{"formula": "SrMg₂Ag₂Sn₂", "sg": "No. 166", "case": "(10-10) surface plane, thickness t = 5.4 Å", "xc": "r2SCAN+D3(BJ)", "density of states within about 0.2 eV of the Fermi energy [states/eV per atom]": 0.327}
{"formula": "Fe3Ir8", "sg": "C2/m", "case": "(100) surface, 4.1 Å film", "xc": "HSE06", "density of states within about 0.2 eV of the Fermi energy [states/eV per atom]": 0.504, "near-E_F spin polarization [%]": -11.47, "largest single-site spin moment (m_max) [μ_B]": 3.583}
{"formula": "MgZrAg", "case": "(110)-cut slab, roughly 12 angstroms thick, using the ordered phase's crystallographic axes", "xc": "PBEsol", "density of states within about 0.2 eV of the Fermi energy [states/eV per atom]": 0.772}
{"formula": "Li₂CdGe", "sg": "No. 225", "case": "(110) surface plane, thickness t = 9.0 Å", "xc": "LDA", "density of states within about 0.2 eV of the Fermi energy [states/eV per atom]": 0.256}
{"formula": "La₂PdCuGe₂", "sg": "No. 187", "case": "(11-20) surface plane, thickness t = 8.6 Å", "xc": "r2SCAN+SOC", "density of states within about 0.2 eV of the Fermi energy [states/eV per atom]": 0.802}
{"formula": "Ti₄WCo₃", "sg": "No. 123", "case": "(110) surface plane, thickness t = 4.3 Å", "xc": "r2SCAN", "density of states within about 0.2 eV of the Fermi energy [states/eV per atom]": 0.871}
{"formula": "Nb₅W₄Mo", "sg": "No. 123", "case": "(101) surface plane, thickness t = 12.6 Å", "xc": "r2SCAN+SOC", "density of states within about 0.2 eV of the Fermi energy [states/eV per atom]": 0.731}
{"formula": "RbCo₂Se₂", "sg": "No. 139", "case": "(101) surface plane, thickness t = 3.7 Å", "xc": "PBEsol", "density of states within about 0.2 eV of the Fermi energy [states/eV per atom]": 1.039, "near-E_F spin polarization [%]": -42.44, "largest single-site spin moment (m_max) [μ_B]": 1.079}
{"formula": "Pt₂AuAg₈", "sg": "No. 12", "case": "(100) surface plane, thickness t = 21.0 Å", "xc": "r2SCAN+rVV10", "density of states within about 0.2 eV of the Fermi energy [states/eV per atom]": 0.323}
{"formula": "FePt", "sg": "No. 12", "case": "(100) surface plane, thickness t = 4.3 Å", "xc": "vdW-DF2", "density of states within about 0.2 eV of the Fermi energy [states/eV per atom]": 0.895, "near-E_F spin polarization [%]": -58.79, "largest single-site spin moment (m_max) [μ_B]": 3.026}
{"formula": "FeGeOS", "sg": "No. 19", "case": "(010) surface plane, thickness t = 7.2 Å", "xc": "r2SCAN", "density of states within about 0.2 eV of the Fermi energy [states/eV per atom]": 0.383, "near-E_F spin polarization [%]": -3.47, "largest single-site spin moment (m_max) [μ_B]": 3.032}
{"formula": "Ti₄IrRh", "sg": "No. 123", "case": "(110) surface plane, thickness t = 8.6 Å", "xc": "HSE06", "density of states within about 0.2 eV of the Fermi energy [states/eV per atom]": 0.673}